First-principles data

hafnium zirconium oxide Hf3ZrO8 [P-4m2, tetragonal], (100) plane strained biaxially by +1.6%; DFT-PBEsol; computed VBM–CBM gap 4.24 eV